Relaxed structures from a DFT study of B at the Σ17 (530)[001] symmetric tilt grain boundary in bcc W

They can include metastable forms and reference structures, such as a clean host or a free molecule. Learned potentials proposed many of the starting structures, and made any amorphous part.

A periodic cell (1 B and 144 W atoms), relaxed in r2SCAN with the first 24 atoms held:
145
Lattice="9.507 0 0 4.7535 9.2391 0 0 0 26.6667" pbc="T T T"
W 2.265 0.269 0.547
W 5.434 0.269 0.547
W 8.603 0.269 0.547
W 3.806 2.503 0.747
W 6.975 2.503 0.747
W 10.144 2.503 0.747
W 4.998 4.759 1.617
W 8.167 4.759 1.617
W 11.336 4.759 1.617
W 6.641 6.931 1.965
W 9.81 6.931 1.965
W 12.979 6.931 1.965
W 2.679 2.311 24.702
W 5.848 2.311 24.702
W 9.017 2.311 24.702
W 1.037 0.139 25.05
W 4.206 0.139 25.05
W 7.375 0.139 25.05
W 4.599 7.122 25.92
W 7.768 7.122 25.92
W 10.937 7.122 25.92
W 3.057 4.889 26.119
W 6.226 4.889 26.119
W 9.395 4.889 26.119
W 5.232 9.103 2.651
W 8.401 9.103 2.652
W 11.571 9.103 2.651
W 2.044 2.068 3.095
W 5.213 2.067 3.094
W 8.382 2.067 3.096
W 3.546 4.215 3.696
W 6.714 4.216 3.695
W 9.883 4.216 3.696
W 5.14 6.42 4.216
W 8.308 6.419 4.216
W 11.477 6.419 4.217
W 6.76 8.586 4.77
W 9.929 8.586 4.769
W 13.098 8.586 4.77
W 3.59 1.529 5.297
W 6.761 1.529 5.295
W 9.928 1.528 5.297
W 5.165 3.702 5.85
W 1.992 3.701 5.851
W 8.332 3.701 5.853
W 3.581 5.884 6.375
W 6.752 5.886 6.377
W 9.918 5.885 6.377
W 5.179 8.056 6.949
W 8.347 8.053 6.945
W 11.516 8.056 6.948
W 2.014 0.996 7.463
W 5.184 0.994 7.459
W 8.354 0.996 7.463
W 3.588 3.172 8.012
W 6.762 3.172 8.017
W 9.921 3.171 8.02
W 5.174 5.355 8.548
W 11.508 5.356 8.548
W 8.341 5.352 8.553
W 6.784 7.527 9.118
W 9.951 7.523 9.115
W 13.122 7.526 9.107
W 0.456 0.47 9.645
W 3.62 0.463 9.621
W 6.792 0.47 9.637
W 1.98 2.634 10.176
W 5.171 2.633 10.162
W 8.329 2.619 10.208
W 6.717 4.843 10.684
W 9.887 4.838 10.692
W 3.551 4.856 10.665
W 5.245 6.98 11.351
W 8.412 6.981 11.351
W 11.587 6.987 11.354
W 10.065 9.174 11.741
W 13.239 9.167 11.748
W 6.902 9.181 11.765
W 3.567 2.174 12.295
W 9.874 2.139 12.52
W 6.639 2.151 12.479
W 8.139 4.323 12.756
W 4.963 4.363 12.762
W 11.309 4.362 12.762
B 2.37 1.19 13.87
W 10.369 6.687 13.937
W 5.552 8.814 13.892
W 8.735 8.84 13.876
W 11.908 8.979 13.877
W 7.195 6.645 14.006
W 4.011 6.663 14.027
W 2.896 4.433 14.986
W 6.058 4.391 14.979
W 9.236 4.43 14.968
W 4.346 2.22 15.24
W 7.585 2.242 15.283
W 1.175 2.263 15.424
W 2.613 0.066 15.993
W 5.786 0.071 15.989
W 8.959 0.071 16.005
W 5.842 7.108 16.437
W 9.012 7.115 16.424
W 12.171 7.123 16.425
W 4.344 4.982 17.042
W 7.513 4.989 17.037
W 10.678 4.998 17.056
W 5.91 2.773 17.548
W 2.75 2.781 17.573
W 9.072 2.785 17.583
W 1.125 0.623 18.132
W 4.294 0.627 18.106
W 7.462 0.63 18.113
W 4.304 7.691 18.644
W 7.475 7.694 18.641
W 10.641 7.695 18.645
W 5.909 5.527 19.199
W 9.075 5.53 19.199
W 12.245 5.531 19.2
W 4.331 3.353 19.72
W 7.494 3.354 19.722
W 10.665 3.356 19.727
W 2.733 1.188 20.294
W 5.9 1.188 20.291
W 9.07 1.186 20.295
W 5.907 8.248 20.814
W 9.075 8.252 20.808
W 12.245 8.251 20.811
W 4.339 6.089 21.37
W 7.507 6.091 21.37
W 10.677 6.09 21.37
W 2.762 3.915 21.894
W 5.929 3.914 21.894
W 9.097 3.915 21.895
W 1.148 1.756 22.447
W 4.318 1.755 22.447
W 7.485 1.756 22.449
W 7.484 8.798 22.976
W 10.653 8.798 22.975
W 13.822 8.797 22.976
W 5.98 6.658 23.569
W 9.148 6.659 23.569
W 12.317 6.658 23.569
W 4.421 4.457 24.016
W 7.591 4.458 24.017
W 10.76 4.457 24.015

A periodic cell (1 B and 144 W atoms), relaxed in r2SCAN with the first 24 atoms held:
145
Lattice="9.507 0 0 4.7535 9.2391 0 0 0 26.6667" pbc="T T T"
W 2.265 0.269 0.547
W 5.434 0.269 0.547
W 8.603 0.269 0.547
W 3.806 2.503 0.747
W 6.975 2.503 0.747
W 10.144 2.503 0.747
W 4.998 4.759 1.617
W 8.167 4.759 1.617
W 11.336 4.759 1.617
W 6.641 6.931 1.965
W 9.81 6.931 1.965
W 12.979 6.931 1.965
W 2.679 2.311 24.702
W 5.848 2.311 24.702
W 9.017 2.311 24.702
W 1.037 0.139 25.05
W 4.206 0.139 25.05
W 7.375 0.139 25.05
W 4.599 7.122 25.92
W 7.768 7.122 25.92
W 10.937 7.122 25.92
W 3.057 4.889 26.119
W 6.226 4.889 26.119
W 9.395 4.889 26.119
W 5.224 9.058 2.647
W 8.394 9.057 2.646
W 11.563 9.057 2.647
W 2.038 2.014 3.096
W 5.208 2.014 3.096
W 8.374 2.014 3.096
W 3.545 4.143 3.686
W 6.714 4.143 3.686
W 9.881 4.143 3.686
W 5.14 6.335 4.218
W 8.308 6.335 4.218
W 11.478 6.336 4.219
W 6.754 8.482 4.766
W 9.924 8.486 4.771
W 13.092 8.487 4.773
W 3.589 1.416 5.289
W 6.758 1.417 5.292
W 9.925 1.417 5.291
W 1.992 3.574 5.851
W 5.163 3.571 5.856
W 8.327 3.57 5.857
W 3.577 5.742 6.371
W 6.744 5.738 6.369
W 9.914 5.742 6.368
W 5.179 7.894 6.94
W 8.35 7.896 6.94
W 11.521 7.901 6.944
W 2.018 0.828 7.441
W 5.187 0.835 7.464
W 8.351 0.834 7.473
W 3.581 2.984 8.003
W 6.747 2.974 8.027
W 9.908 2.976 8.009
W 8.316 5.16 8.542
W 11.492 5.174 8.535
W 5.148 5.164 8.553
W 6.795 7.281 9.102
W 9.972 7.301 9.113
W 13.133 7.296 9.122
W 0.508 0.236 9.581
W 3.668 0.253 9.58
W 6.838 0.266 9.607
W 1.973 2.407 10.178
W 5.091 2.391 10.286
W 8.334 2.369 10.343
W 6.618 4.539 10.63
W 3.435 4.581 10.642
W 9.784 4.593 10.608
W 8.522 6.747 11.42
W 5.341 6.74 11.453
W 11.659 6.794 11.454
B 0.753 1.275 11.71
W 7.038 8.868 11.66
W 13.363 8.929 11.688
W 10.166 9.01 11.692
W 4.607 4.301 12.823
W 7.804 4.375 12.825
W 10.93 4.357 12.817
W 2.815 2.102 13.038
W 6.049 2.093 13.046
W 9.061 2.123 13.325
W 5.718 9.105 13.809
W 8.886 9.065 13.843
W 12.062 9.066 13.847
W 4.21 6.882 14.192
W 7.369 6.876 14.196
W 10.548 6.877 14.206
W 2.793 4.701 14.926
W 5.96 4.704 14.934
W 9.131 4.724 14.967
W 4.343 2.489 15.37
W 7.489 2.505 15.43
W 10.692 2.511 15.411
W 2.68 0.33 15.939
W 5.851 0.329 15.948
W 9.023 0.326 15.961
W 5.863 7.384 16.448
W 9.034 7.379 16.468
W 12.206 7.375 16.459
W 4.32 5.2 17.041
W 7.485 5.202 17.047
W 10.663 5.202 17.052
W 2.743 3.003 17.573
W 5.898 3.004 17.577
W 9.075 3.003 17.584
W 1.139 0.825 18.115
W 4.305 0.823 18.116
W 7.475 0.822 18.12
W 4.315 7.88 18.64
W 7.481 7.883 18.635
W 10.653 7.882 18.638
W 5.912 5.705 19.205
W 9.082 5.702 19.209
W 12.253 5.702 19.207
W 4.332 3.513 19.733
W 7.499 3.514 19.737
W 10.673 3.513 19.736
W 2.74 1.329 20.289
W 5.907 1.329 20.293
W 9.078 1.33 20.29
W 5.909 8.384 20.814
W 9.078 8.382 20.814
W 12.248 8.383 20.815
W 4.344 6.205 21.372
W 7.512 6.207 21.372
W 10.682 6.206 21.372
W 2.765 4.016 21.898
W 5.935 4.017 21.898
W 9.103 4.016 21.898
W 1.147 1.84 22.459
W 4.316 1.84 22.458
W 7.485 1.84 22.46
W 7.484 8.871 22.967
W 10.653 8.87 22.967
W 13.822 8.87 22.967
W 5.986 6.714 23.571
W 9.155 6.713 23.572
W 12.325 6.714 23.572
W 4.432 4.504 24.016
W 7.6 4.505 24.015
W 10.769 4.504 24.015

A periodic cell (1 B and 144 W atoms), relaxed in r2SCAN with the first 24 atoms held:
145
Lattice="9.507 0 0 4.7535 9.2391 0 0 0 26.6667" pbc="T T T"
W 2.265 0.269 0.547
W 5.434 0.269 0.547
W 8.603 0.269 0.547
W 3.806 2.503 0.747
W 6.975 2.503 0.747
W 10.144 2.503 0.747
W 4.998 4.759 1.617
W 8.167 4.759 1.617
W 11.336 4.759 1.617
W 6.641 6.931 1.965
W 9.81 6.931 1.965
W 12.979 6.931 1.965
W 2.679 2.311 24.702
W 5.848 2.311 24.702
W 9.017 2.311 24.702
W 1.037 0.139 25.05
W 4.206 0.139 25.05
W 7.375 0.139 25.05
W 4.599 7.122 25.92
W 7.768 7.122 25.92
W 10.937 7.122 25.92
W 3.057 4.889 26.119
W 6.226 4.889 26.119
W 9.395 4.889 26.119
W 5.222 9.093 2.649
W 8.391 9.094 2.649
W 11.561 9.095 2.648
W 2.029 2.057 3.092
W 5.199 2.058 3.095
W 8.368 2.058 3.093
W 3.531 4.2 3.691
W 6.701 4.2 3.692
W 9.87 4.202 3.691
W 5.123 6.403 4.212
W 8.29 6.404 4.21
W 11.462 6.406 4.211
W 6.739 8.57 4.766
W 9.909 8.571 4.766
W 13.079 8.57 4.769
W 3.569 1.51 5.295
W 6.738 1.51 5.294
W 9.905 1.51 5.294
W 1.97 3.676 5.848
W 5.139 3.676 5.851
W 8.305 3.674 5.851
W 3.557 5.855 6.363
W 6.718 5.856 6.364
W 9.891 5.863 6.362
W 5.15 8.026 6.935
W 8.316 8.028 6.936
W 11.489 8.032 6.933
W 1.98 0.969 7.454
W 5.148 0.97 7.46
W 8.314 0.974 7.467
W 3.549 3.137 8.018
W 6.713 3.133 8.018
W 9.884 3.144 8.016
W 5.136 5.308 8.548
W 8.284 5.317 8.527
W 11.488 5.331 8.519
W 6.748 7.472 9.091
W 9.913 7.504 9.08
W 13.086 7.475 9.08
W 0.423 0.412 9.607
W 3.58 0.439 9.619
W 6.746 0.426 9.629
W 1.925 2.593 10.195
W 5.101 2.578 10.227
W 8.291 2.565 10.265
W 9.852 4.936 10.582
W 3.491 4.798 10.671
W 6.662 4.781 10.684
W 5.227 6.927 11.341
W 11.566 6.946 11.355
W 8.376 6.96 11.359
B 9.802 3.099 11.707
W 6.882 9.124 11.701
W 10.019 9.101 11.714
W 13.2 9.063 11.677
W 3.332 2.14 12.52
W 6.386 2.098 12.643
W 4.881 4.342 12.781
W 8.103 4.287 12.755
W 11.214 4.315 12.789
W 9.259 1.819 13.289
W 5.704 8.821 13.899
W 11.998 8.912 13.869
W 8.804 8.981 13.9
W 4.048 6.697 14.006
W 10.415 6.714 14.025
W 7.287 6.671 14.131
W 2.906 4.439 14.974
W 6.069 4.454 14.973
W 9.234 4.486 14.99
W 4.438 2.279 15.314
W 1.288 2.296 15.409
W 7.573 2.306 15.386
W 2.692 0.114 16.018
W 5.863 0.122 15.981
W 9.037 0.12 15.979
W 9.058 7.168 16.445
W 12.229 7.162 16.433
W 5.883 7.151 16.459
W 4.371 5.022 17.046
W 7.54 5.027 17.057
W 10.716 5.031 17.055
W 2.788 2.819 17.592
W 5.945 2.82 17.581
W 9.122 2.823 17.584
W 1.167 0.655 18.133
W 4.345 0.659 18.125
W 7.509 0.658 18.12
W 4.342 7.725 18.649
W 10.683 7.728 18.645
W 7.514 7.723 18.656
W 5.94 5.559 19.209
W 9.112 5.561 19.21
W 12.28 5.561 19.209
W 4.361 3.382 19.733
W 7.526 3.382 19.734
W 10.699 3.382 19.736
W 2.762 1.21 20.303
W 5.933 1.21 20.299
W 9.098 1.213 20.298
W 5.931 8.272 20.819
W 9.103 8.273 20.817
W 12.27 8.273 20.816
W 4.362 6.11 21.378
W 7.532 6.11 21.377
W 10.7 6.111 21.375
W 2.78 3.933 21.902
W 5.95 3.932 21.901
W 9.118 3.932 21.901
W 1.165 1.77 22.454
W 4.334 1.77 22.455
W 7.503 1.77 22.453
W 7.497 8.809 22.978
W 10.666 8.809 22.977
W 13.835 8.809 22.977
W 5.993 6.668 23.573
W 9.162 6.668 23.572
W 12.331 6.668 23.573
W 4.433 4.466 24.021
W 7.602 4.466 24.02
W 10.771 4.466 24.019

A periodic cell (1 B and 144 W atoms), relaxed in r2SCAN with the first 24 atoms held:
145
Lattice="9.507 0 0 4.7535 9.2391 0 0 0 26.6667" pbc="T T T"
W 2.265 0.269 0.547
W 5.434 0.269 0.547
W 8.603 0.269 0.547
W 3.806 2.503 0.747
W 6.975 2.503 0.747
W 10.144 2.503 0.747
W 4.998 4.759 1.617
W 8.167 4.759 1.617
W 11.336 4.759 1.617
W 6.641 6.931 1.965
W 9.81 6.931 1.965
W 12.979 6.931 1.965
W 2.679 2.311 24.702
W 5.848 2.311 24.702
W 9.017 2.311 24.702
W 1.037 0.139 25.05
W 4.206 0.139 25.05
W 7.375 0.139 25.05
W 4.599 7.122 25.92
W 7.768 7.122 25.92
W 10.937 7.122 25.92
W 3.057 4.889 26.119
W 6.226 4.889 26.119
W 9.395 4.889 26.119
W 5.226 9.106 2.646
W 8.395 9.106 2.648
W 11.563 9.106 2.648
W 2.033 2.073 3.088
W 5.202 2.073 3.089
W 8.371 2.072 3.089
W 3.532 4.224 3.691
W 6.702 4.224 3.692
W 9.87 4.225 3.693
W 5.123 6.429 4.21
W 8.293 6.429 4.209
W 11.462 6.428 4.209
W 6.742 8.597 4.764
W 9.912 8.597 4.763
W 13.08 8.596 4.764
W 3.569 1.543 5.286
W 6.74 1.543 5.287
W 9.906 1.542 5.287
W 1.969 3.717 5.844
W 5.14 3.718 5.843
W 8.31 3.717 5.843
W 3.555 5.9 6.366
W 6.725 5.9 6.368
W 9.894 5.903 6.37
W 5.149 8.073 6.941
W 8.316 8.072 6.933
W 11.49 8.071 6.934
W 1.976 1.016 7.449
W 5.151 1.022 7.442
W 8.325 1.016 7.447
W 3.548 3.198 8.001
W 6.723 3.194 8.005
W 9.889 3.19 8.008
W 5.135 5.378 8.542
W 8.303 5.376 8.535
W 11.474 5.381 8.543
W 6.746 7.54 9.1
W 13.088 7.542 9.095
W 9.916 7.559 9.102
W 0.403 0.492 9.631
W 3.553 0.516 9.585
W 6.764 0.501 9.594
W 1.931 2.654 10.181
W 5.103 2.694 10.16
W 8.277 2.653 10.182
W 9.836 4.838 10.664
W 3.501 4.854 10.674
W 6.676 4.862 10.669
W 8.386 7.025 11.304
W 11.505 7.005 11.349
W 5.205 7.004 11.359
W 5.213 0.173 11.625
W 6.843 9.207 11.714
W 13.177 9.194 11.736
W 3.405 2.195 12.471
W 6.615 2.223 12.469
W 9.743 2.163 12.491
W 11.255 4.34 12.768
W 4.919 4.379 12.762
W 8.088 4.39 12.762
B 10.032 7.624 12.781
W 11.785 8.885 13.831
W 5.567 8.93 13.868
W 8.709 8.909 13.896
W 4.141 6.687 14.068
W 7.3 6.653 14.154
W 10.639 6.498 14.417
W 9.269 4.348 14.974
W 2.968 4.362 14.958
W 6.115 4.394 14.955
W 1.311 2.195 15.275
W 4.484 2.196 15.251
W 7.633 2.191 15.256
W 2.661 0.049 16.043
W 5.838 0.042 16.035
W 9.008 0.045 16.01
W 5.878 7.102 16.449
W 9.029 7.105 16.496
W 12.24 7.104 16.499
W 7.55 4.949 17.05
W 4.387 4.95 17.045
W 10.723 4.935 17.077
W 2.792 2.757 17.563
W 5.961 2.755 17.558
W 9.126 2.756 17.564
W 1.165 0.609 18.128
W 4.336 0.612 18.133
W 7.508 0.611 18.126
W 4.343 7.668 18.664
W 7.503 7.666 18.674
W 10.678 7.664 18.673
W 5.941 5.507 19.209
W 9.11 5.505 19.215
W 12.282 5.505 19.217
W 4.359 3.334 19.724
W 7.527 3.333 19.725
W 10.696 3.328 19.733
W 2.758 1.173 20.302
W 5.928 1.171 20.3
W 9.095 1.171 20.3
W 5.93 8.237 20.823
W 9.099 8.236 20.826
W 12.27 8.237 20.824
W 4.36 6.073 21.381
W 7.528 6.072 21.382
W 10.697 6.072 21.38
W 2.778 3.901 21.902
W 5.946 3.901 21.901
W 9.115 3.9 21.901
W 1.164 1.746 22.455
W 4.334 1.747 22.452
W 7.502 1.747 22.453
W 7.496 8.788 22.981
W 10.665 8.787 22.981
W 13.833 8.788 22.981
W 5.991 6.652 23.576
W 9.16 6.652 23.577
W 12.329 6.652 23.576
W 4.43 4.452 24.022
W 7.598 4.451 24.022
W 10.767 4.452 24.021

A periodic cell (1 B and 144 W atoms), relaxed in r2SCAN with the first 24 atoms held:
145
Lattice="9.507 0 0 4.7535 9.2391 0 0 0 26.6667" pbc="T T T"
W 2.265 0.269 0.547
W 5.434 0.269 0.547
W 8.603 0.269 0.547
W 3.806 2.503 0.747
W 6.975 2.503 0.747
W 10.144 2.503 0.747
W 4.998 4.759 1.617
W 8.167 4.759 1.617
W 11.336 4.759 1.617
W 6.641 6.931 1.965
W 9.81 6.931 1.965
W 12.979 6.931 1.965
W 2.679 2.311 24.702
W 5.848 2.311 24.702
W 9.017 2.311 24.702
W 1.037 0.139 25.05
W 4.206 0.139 25.05
W 7.375 0.139 25.05
W 4.599 7.122 25.92
W 7.768 7.122 25.92
W 10.937 7.122 25.92
W 3.057 4.889 26.119
W 6.226 4.889 26.119
W 9.395 4.889 26.119
W 5.2 9.045 2.65
W 8.371 9.048 2.648
W 11.541 9.048 2.65
W 2.006 2.004 3.094
W 5.174 2.005 3.096
W 8.344 2.004 3.094
W 3.51 4.139 3.691
W 6.677 4.133 3.684
W 9.849 4.131 3.679
W 5.089 6.322 4.224
W 8.256 6.321 4.213
W 11.431 6.324 4.221
W 6.696 8.469 4.774
W 9.871 8.468 4.769
W 13.041 8.465 4.78
W 3.527 1.402 5.289
W 6.695 1.401 5.287
W 9.867 1.395 5.288
W 8.26 3.551 5.844
W 1.925 3.549 5.851
W 5.087 3.557 5.857
W 3.501 5.73 6.403
W 6.663 5.726 6.373
W 9.836 5.718 6.355
W 8.258 7.869 6.915
W 5.09 7.86 6.968
W 11.443 7.875 6.953
W 5.092 0.812 7.443
W 1.934 0.802 7.46
W 8.275 0.81 7.453
W 9.822 2.939 7.999
W 3.489 2.951 8.024
W 6.644 2.967 7.997
W 8.2 5.125 8.519
W 11.356 5.114 8.524
W 5.029 5.148 8.572
W 6.704 7.258 9.145
W 9.838 7.265 9.068
W 12.934 7.274 9.325
W 6.738 0.314 9.541
W 0.424 0.207 9.572
W 3.592 0.209 9.567
W 1.845 2.336 10.261
W 5.014 2.31 10.323
W 8.182 2.338 10.268
W 3.319 4.516 10.605
W 6.527 4.488 10.613
W 9.625 4.456 10.612
B 11.071 6.208 10.694
W 8.5 6.783 11.478
W 10.628 8.381 11.625
W 5.655 6.725 11.728
W 7.021 9.044 11.692
W 13.4 9.082 11.706
W 12.459 6.569 12.363
W 4.667 4.306 12.773
W 7.803 4.356 12.781
W 10.971 4.353 12.768
W 6.217 2.062 12.992
W 3.035 2.158 12.954
W 9.375 2.127 13.066
W 9.105 9.096 13.695
W 5.889 9.125 13.896
W 12.266 9.108 13.924
W 7.553 6.938 14.199
W 4.462 6.928 14.421
W 10.71 6.915 14.355
W 2.916 4.729 14.902
W 6.083 4.732 14.89
W 9.245 4.737 14.894
W 4.475 2.528 15.329
W 1.313 2.545 15.355
W 7.638 2.535 15.35
W 2.855 0.375 15.902
W 5.975 0.372 15.942
W 9.166 0.384 15.988
W 6.016 7.408 16.507
W 9.154 7.413 16.468
W 12.33 7.401 16.52
W 4.434 5.214 17.048
W 7.602 5.222 17.032
W 10.768 5.217 17.042
W 6.008 3.032 17.546
W 2.845 3.03 17.552
W 9.181 3.041 17.556
W 1.251 0.862 18.109
W 4.409 0.859 18.103
W 7.574 0.857 18.117
W 7.583 7.913 18.643
W 4.413 7.91 18.66
W 10.739 7.909 18.65
W 6 5.718 19.209
W 9.167 5.723 19.203
W 12.337 5.719 19.207
W 4.411 3.533 19.728
W 7.579 3.534 19.726
W 10.749 3.533 19.729
W 2.813 1.354 20.284
W 5.979 1.355 20.283
W 9.15 1.355 20.286
W 5.976 8.405 20.814
W 9.145 8.403 20.815
W 12.311 8.402 20.815
W 4.403 6.221 21.375
W 7.573 6.222 21.375
W 10.74 6.221 21.374
W 2.814 4.031 21.897
W 5.984 4.03 21.897
W 9.152 4.031 21.896
W 1.189 1.853 22.456
W 4.358 1.853 22.455
W 7.528 1.853 22.454
W 7.516 8.884 22.964
W 10.684 8.883 22.963
W 13.854 8.883 22.963
W 6.019 6.724 23.57
W 9.188 6.723 23.569
W 12.357 6.723 23.57
W 4.455 4.513 24.017
W 7.623 4.512 24.016
W 10.792 4.513 24.016

A periodic cell (1 B and 143 W atoms), relaxed in r2SCAN with the first 24 atoms held:
144
Lattice="9.507 0 0 4.7535 9.2391 0 0 0 26.6667" pbc="T T T"
W 2.265 0.269 0.547
W 5.434 0.269 0.547
W 8.603 0.269 0.547
W 3.806 2.503 0.747
W 6.975 2.503 0.747
W 10.144 2.503 0.747
W 4.998 4.759 1.617
W 8.167 4.759 1.617
W 11.336 4.759 1.617
W 6.641 6.931 1.965
W 9.81 6.931 1.965
W 12.979 6.931 1.965
W 2.679 2.311 24.702
W 5.848 2.311 24.702
W 9.017 2.311 24.702
W 1.037 0.139 25.05
W 4.206 0.139 25.05
W 7.375 0.139 25.05
W 4.599 7.122 25.92
W 7.768 7.122 25.92
W 10.937 7.122 25.92
W 3.057 4.889 26.119
W 6.226 4.889 26.119
W 9.395 4.889 26.119
W 5.226 9.087 2.657
W 8.394 9.087 2.657
W 11.564 9.088 2.658
W 2.035 2.049 3.107
W 5.205 2.05 3.108
W 8.374 2.05 3.109
W 3.542 4.191 3.702
W 6.713 4.191 3.703
W 9.88 4.192 3.704
W 5.136 6.388 4.228
W 8.303 6.389 4.231
W 11.47 6.39 4.231
W 9.919 8.549 4.783
W 6.752 8.551 4.783
W 13.089 8.551 4.783
W 3.583 1.49 5.311
W 6.753 1.492 5.312
W 9.92 1.491 5.315
W 1.981 3.655 5.873
W 5.154 3.658 5.872
W 8.326 3.66 5.881
W 3.567 5.832 6.391
W 6.747 5.832 6.394
W 9.908 5.83 6.403
W 5.17 7.997 6.962
W 8.335 7.993 6.966
W 11.503 8.002 6.964
W 1.997 0.94 7.484
W 5.168 0.94 7.479
W 8.336 0.944 7.485
W 3.568 3.105 8.032
W 6.748 3.108 8.045
W 9.909 3.109 8.065
W 5.153 5.279 8.562
W 8.351 5.28 8.627
W 11.475 5.279 8.584
W 6.771 7.423 9.136
W 9.936 7.445 9.13
W 13.115 7.446 9.111
W 0.442 0.397 9.637
W 3.609 0.401 9.635
W 6.785 0.425 9.645
W 5.102 2.539 10.235
W 1.926 2.542 10.287
W 8.303 2.572 10.28
W 3.485 4.732 10.663
W 6.644 4.733 10.681
W 9.902 4.705 10.864
W 11.591 6.926 11.312
W 5.259 6.904 11.398
W 8.468 6.877 11.421
W 6.911 9.049 11.709
W 10.067 9.096 11.718
W 13.262 9.124 11.715
W 3.224 2.079 12.604
W 6.458 2.088 12.634
W 9.645 2.155 12.797
W 4.781 4.276 12.767
W 7.929 4.351 12.804
B 12.249 5.406 12.778
W 12.027 8.938 13.875
W 5.685 8.969 13.869
W 8.839 8.977 13.88
W 10.554 6.617 13.966
W 4.195 6.753 14.207
W 7.364 6.771 14.155
W 2.785 4.473 14.802
W 6.038 4.529 14.913
W 9.202 4.48 14.925
W 1.231 2.32 15.298
W 4.38 2.347 15.277
W 7.56 2.331 15.297
W 5.846 0.167 15.944
W 2.684 0.17 15.973
W 9.018 0.184 15.969
W 5.867 7.205 16.437
W 9.048 7.205 16.418
W 12.203 7.199 16.424
W 10.688 5.049 16.984
W 4.323 5.05 16.978
W 7.514 5.06 17.006
W 2.758 2.864 17.529
W 5.922 2.863 17.525
W 9.091 2.863 17.552
W 1.15 0.695 18.101
W 4.324 0.697 18.092
W 7.486 0.697 18.092
W 4.322 7.753 18.619
W 7.493 7.754 18.622
W 10.66 7.754 18.614
W 5.916 5.585 19.174
W 9.093 5.588 19.175
W 12.257 5.584 19.168
W 4.34 3.411 19.698
W 7.507 3.411 19.698
W 10.68 3.41 19.698
W 2.744 1.238 20.273
W 5.912 1.238 20.271
W 9.08 1.236 20.276
W 5.917 8.295 20.797
W 9.087 8.296 20.795
W 12.254 8.294 20.795
W 4.346 6.129 21.349
W 10.685 6.128 21.35
W 7.515 6.128 21.352
W 2.766 3.949 21.88
W 5.933 3.949 21.88
W 9.104 3.949 21.88
W 1.155 1.786 22.438
W 4.323 1.785 22.437
W 7.492 1.786 22.436
W 7.489 8.824 22.963
W 10.658 8.824 22.963
W 13.827 8.823 22.964
W 5.984 6.678 23.558
W 9.153 6.678 23.559
W 12.323 6.678 23.56
W 4.426 4.476 24.006
W 7.595 4.475 24.007
W 10.765 4.476 24.008

A periodic cell (144 W atoms), relaxed in r2SCAN with the first 24 atoms held:
144
Lattice="9.507 0 0 4.7535 9.2391 0 0 0 26.6667" pbc="T T T"
W 2.265 0.269 0.547
W 5.434 0.269 0.547
W 8.603 0.269 0.547
W 3.806 2.503 0.747
W 6.975 2.503 0.747
W 10.144 2.503 0.747
W 4.998 4.759 1.617
W 8.167 4.759 1.617
W 11.336 4.759 1.617
W 6.641 6.931 1.965
W 9.81 6.931 1.965
W 12.979 6.931 1.965
W 2.679 2.311 24.702
W 5.848 2.311 24.702
W 9.017 2.311 24.702
W 1.037 0.139 25.05
W 4.206 0.139 25.05
W 7.375 0.139 25.05
W 4.599 7.122 25.92
W 7.768 7.122 25.92
W 10.937 7.122 25.92
W 3.057 4.889 26.119
W 6.226 4.889 26.119
W 9.395 4.889 26.119
W 5.221 9.09 2.654
W 8.391 9.09 2.654
W 11.56 9.09 2.654
W 2.029 2.052 3.099
W 5.198 2.052 3.099
W 8.367 2.052 3.099
W 3.534 4.196 3.696
W 6.702 4.196 3.696
W 9.871 4.196 3.696
W 5.123 6.396 4.221
W 8.292 6.396 4.221
W 11.461 6.396 4.221
W 6.74 8.559 4.775
W 9.909 8.559 4.775
W 13.078 8.559 4.775
W 3.568 1.498 5.304
W 6.737 1.498 5.304
W 9.906 1.498 5.304
W 1.969 3.665 5.86
W 5.138 3.665 5.86
W 8.307 3.665 5.86
W 3.554 5.845 6.379
W 6.723 5.845 6.379
W 9.892 5.845 6.379
W 5.148 8.013 6.954
W 8.317 8.013 6.954
W 11.486 8.013 6.954
W 1.979 0.954 7.473
W 5.148 0.954 7.473
W 8.317 0.954 7.473
W 3.549 3.12 8.029
W 6.718 3.12 8.029
W 9.887 3.12 8.029
W 5.131 5.299 8.557
W 8.3 5.299 8.557
W 11.469 5.299 8.557
W 6.748 7.462 9.112
W 9.917 7.462 9.112
W 13.086 7.462 9.112
W 0.415 0.423 9.637
W 3.585 0.423 9.637
W 6.753 0.423 9.637
W 1.919 2.566 10.234
W 5.088 2.566 10.234
W 8.257 2.566 10.234
W 3.48 4.768 10.678
W 6.649 4.768 10.678
W 9.818 4.768 10.678
W 5.229 6.927 11.367
W 8.397 6.926 11.367
W 11.567 6.926 11.367
W 6.875 9.099 11.717
W 10.044 9.1 11.717
W 13.213 9.1 11.717
W 3.307 2.119 12.588
W 6.476 2.119 12.589
W 9.645 2.119 12.589
W 4.852 4.35 12.785
W 11.19 4.35 12.785
W 8.021 4.35 12.785
W 5.649 8.968 13.882
W 8.818 8.967 13.882
W 11.987 8.967 13.882
W 4.106 6.741 14.081
W 7.275 6.741 14.082
W 10.444 6.741 14.082
W 2.914 4.483 14.948
W 6.083 4.483 14.948
W 9.252 4.483 14.948
W 1.271 2.309 15.296
W 4.44 2.31 15.296
W 7.609 2.309 15.296
W 2.689 0.151 15.987
W 5.858 0.151 15.986
W 9.027 0.15 15.987
W 5.882 7.186 16.434
W 9.051 7.186 16.434
W 12.22 7.186 16.434
W 4.377 5.043 17.029
W 7.545 5.043 17.029
W 10.714 5.043 17.029
W 2.786 2.843 17.554
W 5.955 2.843 17.554
W 9.124 2.843 17.554
W 1.172 0.68 18.109
W 4.341 0.68 18.109
W 7.51 0.68 18.109
W 4.343 7.741 18.636
W 7.512 7.741 18.636
W 10.681 7.741 18.636
W 5.942 5.575 19.193
W 9.111 5.575 19.194
W 12.28 5.575 19.193
W 4.36 3.395 19.713
W 7.529 3.395 19.713
W 10.698 3.395 19.713
W 2.761 1.226 20.286
W 5.93 1.226 20.286
W 9.099 1.226 20.286
W 5.932 8.286 20.806
W 9.101 8.286 20.806
W 12.27 8.286 20.806
W 4.362 6.119 21.364
W 7.531 6.119 21.364
W 10.7 6.119 21.364
W 2.78 3.941 21.891
W 5.949 3.941 21.891
W 9.118 3.941 21.891
W 1.166 1.779 22.445
W 4.335 1.779 22.445
W 7.504 1.779 22.445
W 7.497 8.817 22.969
W 10.666 8.817 22.969
W 13.835 8.817 22.969
W 5.992 6.674 23.566
W 9.161 6.674 23.566
W 12.33 6.674 23.566
W 4.432 4.471 24.013
W 7.601 4.471 24.013
W 10.77 4.471 24.013
